When vacancy-compensated Al-doped ZrO2 (monoclinic, P21/c) with 18.8% Al on cation sites and 4.69% vacancies on O sites (stress-free, one quasi-random Zr26Al6O61 cell) is calculated with DFT (PBEsol) (remark: not checked against measurements; the polar phase is strongly distorted), the energy relative to the polar orthorhombic Pca2_1 phase is -72.6 meV per formula unit. When Al(C2H5)I2 adsorbed on the Al-terminated Al3Ti(110) surface is calculated with RPBE//rev-vdW-DF2 (remark: the same calculation in rev-vdW-DF2 missed its lab check on binding energies), the ΔG of adsorption at 200 °C and a pressure of 10 Pa, harmonic adsorbate model is 0.45 eV, the ΔG of adsorption at 300 °C and a pressure of 10 Pa, harmonic adsorbate model is 0.73 eV and the ΔG of adsorption at 400 °C and a pressure of 10 Pa, harmonic adsorbate model is 1.01 eV. We ran r2SCAN meta-GGA on C at the O position (C_{O}) in wurtzite ZnO (charge -1, Cs symmetry, atom: the defect's C, with 4 Zn as neighbours) and found that its largest principal self-force constant with all other atoms frozen is 15.3 eV/Å², its on-site force constant along the intermediate principal axis (all other atoms fixed) is 14.2 eV/Å² and its self-force constant along the softest principal axis with the rest of the lattice frozen is 12.9 eV/Å². When the reaction O-[C3H9Si]* + AlMe3 → O-AlMe2* + [C3H9Si]Me (AlMe3 = trimethylaluminium) at a full inhibitor layer of (dimethylamino)trimethylsilane (bound by SiMe3(NMe2) + H* → SiC3H9* + C2H7N; 2.7 per nm²), less one molecule per cell, on a-Al2O3 (7.2 OH/nm²) (1.11 nm² cell, gas at 10 Pa) is calculated with transition-state theory on rev-vdW-DF2//r²SCAN+rVV10 (remark: not checked against measurements; from a constrained structure, not a true saddle; one patch of a glass that a learned potential made; the slab has a lower form; with estimated vibrations), the log10 of the rate constant from the adsorbed state in s⁻¹ at 250 °C is -6.7. We ran PBEsol + Boltzmann transport with a constant mean free path on HfVP [Pnma] (r2SCAN structure, axes b < a < c) (remark: not checked against measurements) and found that its three-axis-averaged transverse orbital Δρ/ρ(0) at Bℓ = 100 T nm (ℓ the mean free path) is 3.4 %, its three-axis-averaged transverse orbital Δρ/ρ(0) at Bℓ = 1000 T nm (ℓ the mean free path) is 88 %, its longitudinal orbital MR (three-axis average, field × mean free path = 100 T nm) is 1.4 % and its longitudinal orbital MR (three-axis average, field × mean free path = 1000 T nm) is 26 %. When the O interstitial at a (011) twin boundary in C54-phase TiSi2 (0.88 solute atoms per nm², with a the shortest axis and c the longest) is calculated with r2SCAN meta-GGA, the minimum O-Si distance is 1.69 Å, the minimum O-Ti distance is 2.11 Å, the Bader-analysis charge state of the oxygen solute (negative = electrons gained) is -1.74 e and the extra boundary-normal displacement of the grains compared with the clean boundary (positive = expansion) is 0.05 Å. We ran r²SCAN+rVV10 on SiH4 adsorbed on clean p(2×2)-reconstructed Ge(100) surface with asymmetric dimers (1.28 nm² cell) and found that its molecular adsorption energy (negative if bound) is -0.37 eV. We ran r²SCAN+rVV10 on vacancy-compensated Sr-doped HfO2 (monoclinic, P21/c) with 6.25% Sr on cation sites and 3.12% vacancies on O sites (stress-free, one quasi-random Hf30Sr2O62 cell) (remark: not checked against measurements) and found that its K_VRH is 176 GPa and its shear modulus (Voigt–Reuss–Hill average) is 90 GPa.